| formula | symmetry | system | functional | remark | result |
|---|---|---|---|---|---|
| ordered Hf₀.₅Zr₀.₅O₂ | Pc | Pt at the Hf position, polar orthorhombic phase, Hf and Zr in alternate (001) planes, charge +1, spin 1/2, about C1 symmetry, nucleus: O with 2 Zr at 2.05 to 2.15 Å and 1 Hf at 2.14 Å, 2.9 Å from the atom with the most spin | HSE06 | - | Fermi contact hyperfine coupling a_iso of ¹⁷O -2.69 MHz; ¹⁷O anisotropic HFCC A_aniso (A∥ = A_iso + 2A_aniso) -2.32 MHz; ¹⁷O nuclear quadrupole coupling e²Qq/h 2.21 MHz; quadrupole asymmetry parameter 0.69; net spin within the atom's Voronoi cell 0.012 electrons; integrated p spin density inside the atomic PAW sphere 0.011 electrons |
| tetragonal SrTiO₃ | - | Cu at the Ti position, net spin 0 μB at charge +1 and 1 μB at charge 0 | r2SCAN + one-dimensional multiphonon theory with HSE06 coupling | depends on the cell's size; may include a distortion of the host itself; such values missed their lab check badly, and real capture can be far faster | direct multiphonon hole capture cross-section at 300 K, charge state 0 2.4e-16 cm² |
| Mo3Al | Pm-3n | Cr3Si-type structure, in shear on (001) along [010], other stresses relaxed | r²SCAN | - | strain perpendicular to the slip plane at a shear strain of 1.4% 0.0 %; strain perpendicular to the slip plane at a shear strain of 3.5% 0.0 %; strain perpendicular to the slip plane at a shear strain of 7% 0.2 %; strain perpendicular to the slip plane at a shear strain of 10.5% 0.4 %; strain perpendicular to the slip plane at a shear strain of 14% 0.6 %; strain perpendicular to the slip plane at a shear strain of 17.5% 1.0 % |
| wurtzite AlN | - | P at the Al position, net spin 1 μB at charge +1 and 0 μB at charge 0, in a metastable form at charge +1 | DD-r2SCAN | one charge is never the lowest (negative U); such values missed their lab check | E_em^vert (e⁻ capture, initial q = +1) 1.07 eV; vertical absorption energy for exciting an electron from the defect at charge 0 to the conduction band 4.41 eV; E_em for hole capture at q = 0 (vertical, if radiative) 2.24 eV; vertical valence-band-to-defect transition energy, initial charge +1 5.58 eV |
| a free-standing (111) film of 6 cation layers cut from polar orthorhombic (Pca21) ZrO2 | - | polar axis c, 1×2 cell, with 2 × (OH⁻ added on the positive face and H⁺ added on the negative face), doped with 2 Y for Zr and 1 O vacancy per 92 Å² cell, dopants in the middle layers | r2SCAN+rVV10 | not checked against measurements | average bond-vector distortion on doping, cation layer 1 counted from the P⁺ face 0.18 angstrom; average bond-vector distortion on doping, cation layer 2 counted from the P⁺ face 0.18 angstrom; average bond-vector distortion on doping, cation layer 3 counted from the P⁺ face 0.25 angstrom; average bond-vector distortion on doping, cation layer 4 counted from the P⁺ face 0.08 angstrom; average bond-vector distortion on doping, cation layer 5 counted from the P⁺ face 0.02 angstrom; average bond-vector distortion on doping, cation layer 6 counted from the P⁺ face 0.01 angstrom |
| reaction WCl₆(g) + 3/2 N₂H₄(g) → W(s) + 3/2 N₂(g) + 6 HCl(g) | - | - | ωB97M-V with measured sublimation enthalpies | this method missed its lab check | heat of reaction at 298 K (ΔH) -1.66 eV |
| the gas-phase ion-pair formation e⁻ + Ta(NtBu)(NMe2)2 → Ta(NtBu)(NMe2)⁻ + NMe2⁺ (rearranged) + e⁻ | - | - | r2SCAN-D4//ωB97X-D3(BJ) | not checked against measurements | thermodynamic threshold (T = 0 K) 9.36 eV |
| non-crystalline Ga-Zn oxide of metal composition Ga:Zn = 5:1 | - | O atom (bonded to 2 Ga and 1 Zn; 3.32 Å from the defect) at interstitial H (charge +1; as a hydroxyl; nearest metals Ga at 2.3 Å, Ga at 2.4 Å, Ga at 2.5 Å, Ga at 2.6 Å and Ga at 3.4 Å) | LAK on r2SCAN geometries | such values missed their lab check; a learned potential made the glass; includes a lasting rearrangement of the glass | C_Q(¹⁷O) 4.79 MHz |
| amorphous In-Ga-Zn oxide (In:Ga:Zn = 1:1:2) | - | O atom (bonded to 2 Ga and 1 Zn; 3.64 Å from the defect) at an O vacancy (charge +2; the missing O was bonded to 1 Ga and 3 Zn; nearest metals Zn at 1.7 Å, Zn at 2.4 Å, Ga at 2.4 Å, Zn at 3.0 Å and Ga at 3.3 Å) | HSE06 on r2SCAN geometries | such values missed their lab check; a learned potential made the glass; includes a lasting rearrangement of the glass | C_Q(¹⁷O) -3.42 MHz |
| β-Si3N4 | P63/m | C on Si's site next to Ge on Si's site, charge +1, spin 1/2, about C1 symmetry, nucleus: Si with 4 N at 1.72 to 1.73 Å, 1.72 Å from the atom with the most spin | DD-PBE0 on HSE06 geometries | the isotropic part lacks core polarization | isotropic ²⁹Si hyperfine parameter A_iso 30.3 MHz; anisotropic ²⁹Si hyperfine constant b (A∥ = a + 2b) 0.70 MHz |
| alpha-Al₂O₃ | - | Pb at the Al position, net spin 1 μB at charge 0 and 0 μB at charge -1 | HSE06 | - | (0/-) thermodynamic transition level above the valence band edge 4.31 eV; (0/-) thermodynamic transition level below the conduction band edge 3.81 eV |
| SiH₂Cl₂ adsorbed on CsCl-type RuSi(110), Ru/Si termination, O precoverage 12.3 nm⁻² | - | 0.97 nm² cell | RPBE//rev-vdW-DF2 | the same calculation in rev-vdW-DF2 missed its lab check on clean surfaces; the surface itself rearranges; it may split as it lands; an adsorbed state may be short-lived; the layer has a lower arrangement that the search missed; the search may have missed a lower arrangement of the layer; may include a further rebuilding of the surface; it binds differently on the clean surface | ΔE_ads relative to the clean surface (positive = weaker adsorption) 1.01 eV |